Computed values

1. epitaxial Ti strained to the in-plane lattice of Rh(111): r2SCAN+rVV10 (remark: this method missed its lab check on wetting; the slab's magnetism may be an artefact) ΔE per atom for adding monolayer 1 from unstrained bulk metal (< 0 for wetting) -0.41 eV, layer 2 addition energy per atom, relative to the equilibrium bulk metal 0.13 eV, layer 3 addition energy per atom, relative to the equilibrium bulk metal 0.24 eV, surface energy change Δγ at 1 ML, with the film metal referenced to its bulk -1.05 J m⁻², energy released per atom on forming the first monolayer from free gas-phase atoms (positive if exothermic) 5.28 eV, burial energy per atom of the first monolayer, below the substrate's top layer -0.99 eV
2. pseudomorphic Ru on bare cubic TaN(100): GGA-PBEsol (remark: the same calculation in r2SCAN+rVV10 missed its lab check on wetting; depends on the slab's thickness, as the crystal is unstable; a layer relaxed to another structure in this method; a soft, vacancy-free slab, unlike the real crystal; the slab's layers can slide, which moves energies by 0.2 eV) ΔE per atom for adding monolayer 1 from unstrained bulk metal (< 0 for wetting) 1.16 eV, surface energy change Δγ at 1 ML, with the film metal referenced to its bulk 1.93 J m⁻², energy released per atom on forming the first monolayer from free gas-phase atoms (positive if exothermic) 6.61 eV
3. pseudomorphic Ru/WC(0001) with a clean, W-terminated substrate: r2SCAN+rVV10 (remark: this method missed its lab check on wetting) ΔE per atom for adding monolayer 1 from unstrained bulk metal (< 0 for wetting) -0.36 eV, layer 2 addition energy per atom, relative to the equilibrium bulk metal 0.66 eV, layer 3 addition energy per atom, relative to the equilibrium bulk metal 0.21 eV, surface energy change Δγ at 1 ML, with the film metal referenced to its bulk -0.79 J m⁻², energy released per atom on forming the first monolayer from free gas-phase atoms (positive if exothermic) 7.03 eV
4. epitaxial Al strained to the in-plane lattice of Pd(100): GGA-PBEsol (remark: the same calculation in r2SCAN+rVV10 missed its lab check on wetting) ΔE per atom for adding monolayer 1 from unstrained bulk metal (< 0 for wetting) -1.29 eV, layer 2 addition energy per atom, relative to the equilibrium bulk metal -0.22 eV, layer 3 addition energy per atom, relative to the equilibrium bulk metal -0.01 eV, surface energy change Δγ at 1 ML, with the film metal referenced to its bulk -2.74 J m⁻², energy released per atom on forming the first monolayer from free gas-phase atoms (positive if exothermic) 5.09 eV, burial energy per atom of the first monolayer, below the substrate's top layer -1.21 eV
5. pseudomorphic Co on clean TiC(100): r2SCAN+rVV10 (remark: this method missed its lab check on wetting; the reference is hcp Co, though this method puts fcc lower) ΔE per atom for adding monolayer 1 from unstrained bulk metal (< 0 for wetting) 1.18 eV, layer 2 addition energy per atom, relative to the equilibrium bulk metal -0.50 eV, layer 3 addition energy per atom, relative to the equilibrium bulk metal 0.32 eV, surface energy change Δγ at 1 ML, with the film metal referenced to its bulk 2.03 J m⁻²
6. epitaxial Zr strained to the in-plane lattice of Ti(0001): r2SCAN+rVV10 (remark: this method missed its lab check on wetting; the slab's magnetism may be an artefact) ΔE per atom for adding monolayer 1 from unstrained bulk metal (< 0 for wetting) 0.17 eV, layer 2 addition energy per atom, relative to the equilibrium bulk metal 0.19 eV, layer 3 addition energy per atom, relative to the equilibrium bulk metal 0.17 eV, surface energy change Δγ at 1 ML, with the film metal referenced to its bulk 0.37 J m⁻², energy released per atom on forming the first monolayer from free gas-phase atoms (positive if exothermic) 5.79 eV, burial energy per atom of the first monolayer, below the substrate's top layer 0.21 eV
7. epitaxial Ta strained to the in-plane lattice of Fe(100): RPBE (remark: the same calculation in r2SCAN+rVV10 missed its lab check on wetting) ΔE per atom for adding monolayer 1 from unstrained bulk metal (< 0 for wetting) 0.19 eV, layer 2 addition energy per atom, relative to the equilibrium bulk metal 0.09 eV, layer 3 addition energy per atom, relative to the equilibrium bulk metal 0.17 eV, surface energy change Δγ at 1 ML, with the film metal referenced to its bulk 0.38 J m⁻², energy released per atom on forming the first monolayer from free gas-phase atoms (positive if exothermic) 7.28 eV, burial energy per atom of the first monolayer, below the substrate's top layer -0.08 eV
8. pseudomorphic Ta on Ir(100): RPBE (remark: the same calculation in r2SCAN+rVV10 missed its lab check on wetting) ΔE per atom for adding monolayer 1 from unstrained bulk metal (< 0 for wetting) -0.30 eV, layer 2 addition energy per atom, relative to the equilibrium bulk metal -0.12 eV, layer 3 addition energy per atom, relative to the equilibrium bulk metal 0.22 eV, surface energy change Δγ at 1 ML, with the film metal referenced to its bulk -0.63 J m⁻², energy released per atom on forming the first monolayer from free gas-phase atoms (positive if exothermic) 7.77 eV, burial energy per atom of the first monolayer, below the substrate's top layer -1.04 eV
9. epitaxial W strained to the in-plane lattice of Ta(110): r2SCAN+rVV10 (remark: this method missed its lab check on wetting) ΔE per atom for adding monolayer 1 from unstrained bulk metal (< 0 for wetting) 0.40 eV, layer 2 addition energy per atom, relative to the equilibrium bulk metal 0.08 eV, layer 3 addition energy per atom, relative to the equilibrium bulk metal 0.10 eV, surface energy change Δγ at 1 ML, with the film metal referenced to its bulk 0.84 J m⁻², energy released per atom on forming the first monolayer from free gas-phase atoms (positive if exothermic) 7.95 eV, burial energy per atom of the first monolayer, below the substrate's top layer -0.43 eV
10. epitaxial Fe strained to the in-plane lattice of Rh(110): RPBE (remark: the same calculation in r2SCAN+rVV10 missed its lab check on wetting) ΔE per atom for adding monolayer 1 from unstrained bulk metal (< 0 for wetting) -0.24 eV, layer 2 addition energy per atom, relative to the equilibrium bulk metal 0.29 eV, layer 3 addition energy per atom, relative to the equilibrium bulk metal -0.02 eV, surface energy change Δγ at 1 ML, with the film metal referenced to its bulk -0.36 J m⁻², energy released per atom on forming the first monolayer from free gas-phase atoms (positive if exothermic) 4.51 eV, burial energy per atom of the first monolayer, below the substrate's top layer 0.04 eV
11. pseudomorphic Ti on Au(100): RPBE (remark: the same calculation in r2SCAN+rVV10 missed its lab check on wetting) ΔE per atom for adding monolayer 1 from unstrained bulk metal (< 0 for wetting) 0.30 eV, layer 2 addition energy per atom, relative to the equilibrium bulk metal -0.51 eV, layer 3 addition energy per atom, relative to the equilibrium bulk metal 0.12 eV, surface energy change Δγ at 1 ML, with the film metal referenced to its bulk 0.55 J m⁻², energy released per atom on forming the first monolayer from free gas-phase atoms (positive if exothermic) 4.51 eV, burial energy per atom of the first monolayer, below the substrate's top layer -1.34 eV
12. pseudomorphic Ag on clean cubic TaN(100): rev-vdW-DF2 (remark: the same calculation in r2SCAN+rVV10 missed its lab check on wetting; depends on the slab's thickness, as the crystal is unstable; a soft, vacancy-free slab, unlike the real crystal; the slab's layers can slide, which moves energies by 0.2 eV) ΔE per atom for adding monolayer 1 from unstrained bulk metal (< 0 for wetting) 0.38 eV, layer 2 addition energy per atom, relative to the equilibrium bulk metal 0.05 eV, surface energy change Δγ at 1 ML, with the film metal referenced to its bulk 0.63 J m⁻², energy released per atom on forming the first monolayer from free gas-phase atoms (positive if exothermic) 2.39 eV
13. epitaxial Re strained to the in-plane lattice of Al(111): r2SCAN+rVV10 (remark: this method missed its lab check on wetting) ΔE per atom for adding monolayer 1 from unstrained bulk metal (< 0 for wetting) 1.06 eV, layer 2 addition energy per atom, relative to the equilibrium bulk metal -0.46 eV, layer 3 addition energy per atom, relative to the equilibrium bulk metal 0.30 eV, surface energy change Δγ at 1 ML, with the film metal referenced to its bulk 2.46 J m⁻², energy released per atom on forming the first monolayer from free gas-phase atoms (positive if exothermic) 6.90 eV, burial energy per atom of the first monolayer, below the substrate's top layer -1.09 eV
14. epitaxial Cu strained to the in-plane lattice of Pt(111): RPBE (remark: the same calculation in r2SCAN+rVV10 missed its lab check on wetting) ΔE per atom for adding monolayer 1 from unstrained bulk metal (< 0 for wetting) -0.11 eV, layer 2 addition energy per atom, relative to the equilibrium bulk metal 0.01 eV, layer 3 addition energy per atom, relative to the equilibrium bulk metal 0.09 eV, surface energy change Δγ at 1 ML, with the film metal referenced to its bulk -0.26 J m⁻², energy released per atom on forming the first monolayer from free gas-phase atoms (positive if exothermic) 3.15 eV, burial energy per atom of the first monolayer, below the substrate's top layer -0.35 eV
15. epitaxial Al strained to the in-plane lattice of Mo(100): GGA-PBEsol (remark: the same calculation in r2SCAN+rVV10 missed its lab check on wetting) ΔE per atom for adding monolayer 1 from unstrained bulk metal (< 0 for wetting) -1.70 eV, layer 2 addition energy per atom, relative to the equilibrium bulk metal 0.13 eV, layer 3 addition energy per atom, relative to the equilibrium bulk metal -0.18 eV, surface energy change Δγ at 1 ML, with the film metal referenced to its bulk -2.78 J m⁻², energy released per atom on forming the first monolayer from free gas-phase atoms (positive if exothermic) 5.51 eV, burial energy per atom of the first monolayer, below the substrate's top layer 1.97 eV
16. pseudomorphic Rh on a MoS₂ monolayer: GGA-PBEsol (remark: the same calculation in r2SCAN+rVV10 missed its lab check on wetting) ΔE per atom for adding monolayer 1 from unstrained bulk metal (< 0 for wetting) 1.72 eV, layer 2 addition energy per atom, relative to the equilibrium bulk metal 1.16 eV, layer 3 addition energy per atom, relative to the equilibrium bulk metal 0.41 eV, surface energy change Δγ at 1 ML, with the film metal referenced to its bulk 3.22 J m⁻², energy released per atom on forming the first monolayer from free gas-phase atoms (positive if exothermic) 4.96 eV
17. pseudomorphic Zn on Ag(111): rev-vdW-DF2 (remark: the same calculation in r2SCAN+rVV10 missed its lab check on wetting) ΔE per atom for adding monolayer 1 from unstrained bulk metal (< 0 for wetting) -0.04 eV, layer 2 addition energy per atom, relative to the equilibrium bulk metal -0.02 eV, layer 3 addition energy per atom, relative to the equilibrium bulk metal -0.01 eV, surface energy change Δγ at 1 ML, with the film metal referenced to its bulk -0.08 J m⁻², energy released per atom on forming the first monolayer from free gas-phase atoms (positive if exothermic) 1.14 eV, burial energy per atom of the first monolayer, below the substrate's top layer -0.04 eV
18. pseudomorphic Mg film on TiN(111), with the next N layer fully replaced by O: rev-vdW-DF2 (remark: the same calculation in r2SCAN+rVV10 missed its lab check on wetting; an idealized termination) ΔE per atom for adding monolayer 1 from unstrained bulk metal (< 0 for wetting) -0.31 eV, layer 2 addition energy per atom, relative to the equilibrium bulk metal -0.04 eV, layer 3 addition energy per atom, relative to the equilibrium bulk metal 0.05 eV, surface energy change Δγ at 1 ML, with the film metal referenced to its bulk -0.64 J m⁻², energy released per atom on forming the first monolayer from free gas-phase atoms (positive if exothermic) 1.68 eV
19. epitaxial Fe strained to the in-plane lattice of Pt(111): rev-vdW-DF2 (remark: the same calculation in r2SCAN+rVV10 missed its lab check on wetting) ΔE per atom for adding monolayer 1 from unstrained bulk metal (< 0 for wetting) 0.24 eV, layer 2 addition energy per atom, relative to the equilibrium bulk metal 0.15 eV, layer 3 addition energy per atom, relative to the equilibrium bulk metal 0.26 eV, surface energy change Δγ at 1 ML, with the film metal referenced to its bulk 0.56 J m⁻², energy released per atom on forming the first monolayer from free gas-phase atoms (positive if exothermic) 4.79 eV, burial energy per atom of the first monolayer, below the substrate's top layer -0.89 eV
20. epitaxial Re strained to the in-plane lattice of Nb(110): GGA-PBEsol (remark: the same calculation in r2SCAN+rVV10 missed its lab check on wetting) ΔE per atom for adding monolayer 1 from unstrained bulk metal (< 0 for wetting) 0.35 eV, layer 2 addition energy per atom, relative to the equilibrium bulk metal 0.59 eV, layer 3 addition energy per atom, relative to the equilibrium bulk metal 0.18 eV, surface energy change Δγ at 1 ML, with the film metal referenced to its bulk 0.73 J m⁻², energy released per atom on forming the first monolayer from free gas-phase atoms (positive if exothermic) 8.44 eV, burial energy per atom of the first monolayer, below the substrate's top layer -0.51 eV
21. epitaxial Re strained to the in-plane lattice of Pt(100): RPBE (remark: the same calculation in r2SCAN+rVV10 missed its lab check on wetting) ΔE per atom for adding monolayer 1 from unstrained bulk metal (< 0 for wetting) 1.02 eV, layer 2 addition energy per atom, relative to the equilibrium bulk metal -0.28 eV, layer 3 addition energy per atom, relative to the equilibrium bulk metal 0.05 eV, surface energy change Δγ at 1 ML, with the film metal referenced to its bulk 2.05 J m⁻², energy released per atom on forming the first monolayer from free gas-phase atoms (positive if exothermic) 6.03 eV, burial energy per atom of the first monolayer, below the substrate's top layer -1.56 eV
22. epitaxial Fe strained to the in-plane lattice of Mo(100): r2SCAN+rVV10 (remark: this method missed its lab check on wetting; the slab's magnetism may be an artefact) ΔE per atom for adding monolayer 1 from unstrained bulk metal (< 0 for wetting) -0.23 eV, layer 2 addition energy per atom, relative to the equilibrium bulk metal 0.00 eV, layer 3 addition energy per atom, relative to the equilibrium bulk metal 0.03 eV, surface energy change Δγ at 1 ML, with the film metal referenced to its bulk -0.38 J m⁻², energy released per atom on forming the first monolayer from free gas-phase atoms (positive if exothermic) 5.12 eV, burial energy per atom of the first monolayer, below the substrate's top layer 0.68 eV
23. pseudomorphic V on Rh(110): r2SCAN+rVV10 (remark: this method missed its lab check on wetting; the slab's magnetism may be an artefact) ΔE per atom for adding monolayer 1 from unstrained bulk metal (< 0 for wetting) -0.88 eV, layer 2 addition energy per atom, relative to the equilibrium bulk metal 0.40 eV, layer 3 addition energy per atom, relative to the equilibrium bulk metal -0.22 eV, surface energy change Δγ at 1 ML, with the film metal referenced to its bulk -1.39 J m⁻², energy released per atom on forming the first monolayer from free gas-phase atoms (positive if exothermic) 5.79 eV, burial energy per atom of the first monolayer, below the substrate's top layer -0.30 eV
24. pseudomorphic Mo/WC(0001) with a clean, W-terminated substrate: rev-vdW-DF2 (remark: the same calculation in r2SCAN+rVV10 missed its lab check on wetting) ΔE per atom for adding monolayer 1 from unstrained bulk metal (< 0 for wetting) 0.40 eV, layer 2 addition energy per atom, relative to the equilibrium bulk metal 0.05 eV, layer 3 addition energy per atom, relative to the equilibrium bulk metal 0.32 eV, surface energy change Δγ at 1 ML, with the film metal referenced to its bulk 0.88 J m⁻², energy released per atom on forming the first monolayer from free gas-phase atoms (positive if exothermic) 6.36 eV
25. epitaxial Os strained to the in-plane lattice of Au(111): RPBE (remark: the same calculation in r2SCAN+rVV10 missed its lab check on wetting) ΔE per atom for adding monolayer 1 from unstrained bulk metal (< 0 for wetting) 2.40 eV, layer 2 addition energy per atom, relative to the equilibrium bulk metal -0.29 eV, layer 3 addition energy per atom, relative to the equilibrium bulk metal 0.22 eV, surface energy change Δγ at 1 ML, with the film metal referenced to its bulk 5.04 J m⁻², energy released per atom on forming the first monolayer from free gas-phase atoms (positive if exothermic) 5.19 eV, burial energy per atom of the first monolayer, below the substrate's top layer -0.61 eV
26. epitaxial Cu strained to the in-plane lattice of Rh(111): rev-vdW-DF2 (remark: the same calculation in r2SCAN+rVV10 missed its lab check on wetting) ΔE per atom for adding monolayer 1 from unstrained bulk metal (< 0 for wetting) -0.18 eV, layer 2 addition energy per atom, relative to the equilibrium bulk metal -0.02 eV, layer 3 addition energy per atom, relative to the equilibrium bulk metal 0.04 eV, surface energy change Δγ at 1 ML, with the film metal referenced to its bulk -0.46 J m⁻², energy released per atom on forming the first monolayer from free gas-phase atoms (positive if exothermic) 3.78 eV, burial energy per atom of the first monolayer, below the substrate's top layer 0.33 eV
27. pseudomorphic Mo film on TiN(111), with the next N layer fully replaced by O: rev-vdW-DF2 (remark: the same calculation in r2SCAN+rVV10 missed its lab check on wetting; an idealized termination) ΔE per atom for adding monolayer 1 from unstrained bulk metal (< 0 for wetting) 2.16 eV, layer 2 addition energy per atom, relative to the equilibrium bulk metal -0.20 eV, layer 3 addition energy per atom, relative to the equilibrium bulk metal 0.68 eV, surface energy change Δγ at 1 ML, with the film metal referenced to its bulk 4.47 J m⁻², energy released per atom on forming the first monolayer from free gas-phase atoms (positive if exothermic) 4.60 eV
28. pseudomorphic Co on bare MgO(100): r2SCAN+rVV10 (remark: this method missed its lab check on wetting; the reference is hcp Co, though this method puts fcc lower) ΔE per atom for adding monolayer 1 from unstrained bulk metal (< 0 for wetting) 2.25 eV, layer 2 addition energy per atom, relative to the equilibrium bulk metal -0.53 eV, layer 3 addition energy per atom, relative to the equilibrium bulk metal 0.41 eV, surface energy change Δγ at 1 ML, with the film metal referenced to its bulk 4.10 J m⁻²
29. pseudomorphic Ti on W(110): rev-vdW-DF2 (remark: the same calculation in r2SCAN+rVV10 missed its lab check on wetting) ΔE per atom for adding monolayer 1 from unstrained bulk metal (< 0 for wetting) -0.69 eV, layer 2 addition energy per atom, relative to the equilibrium bulk metal 0.06 eV, layer 3 addition energy per atom, relative to the equilibrium bulk metal 0.07 eV, surface energy change Δγ at 1 ML, with the film metal referenced to its bulk -1.55 J m⁻², energy released per atom on forming the first monolayer from free gas-phase atoms (positive if exothermic) 6.07 eV, burial energy per atom of the first monolayer, below the substrate's top layer 0.39 eV
30. pseudomorphic V on W(110): rev-vdW-DF2 (remark: the same calculation in r2SCAN+rVV10 missed its lab check on wetting) ΔE per atom for adding monolayer 1 from unstrained bulk metal (< 0 for wetting) -0.31 eV, layer 2 addition energy per atom, relative to the equilibrium bulk metal -0.10 eV, layer 3 addition energy per atom, relative to the equilibrium bulk metal 0.00 eV, surface energy change Δγ at 1 ML, with the film metal referenced to its bulk -0.70 J m⁻², burial energy per atom of the first monolayer, below the substrate's top layer 0.02 eV
31. pseudomorphic Ru on Mo(110): r2SCAN+rVV10 (remark: this method missed its lab check on wetting) ΔE per atom for adding monolayer 1 from unstrained bulk metal (< 0 for wetting) 0.00 eV, layer 2 addition energy per atom, relative to the equilibrium bulk metal 0.54 eV, layer 3 addition energy per atom, relative to the equilibrium bulk metal 0.32 eV, surface energy change Δγ at 1 ML, with the film metal referenced to its bulk -0.01 J m⁻², energy released per atom on forming the first monolayer from free gas-phase atoms (positive if exothermic) 6.67 eV, burial energy per atom of the first monolayer, below the substrate's top layer 0.49 eV
32. pseudomorphic Ru/TiN(111) with a clean, Ti-terminated substrate: r2SCAN+rVV10 (remark: this method missed its lab check on wetting; the slab's magnetism may be an artefact) ΔE per atom for adding monolayer 1 from unstrained bulk metal (< 0 for wetting) -0.18 eV, layer 2 addition energy per atom, relative to the equilibrium bulk metal 0.97 eV, layer 3 addition energy per atom, relative to the equilibrium bulk metal 0.43 eV, surface energy change Δγ at 1 ML, with the film metal referenced to its bulk -0.37 J m⁻², energy released per atom on forming the first monolayer from free gas-phase atoms (positive if exothermic) 6.85 eV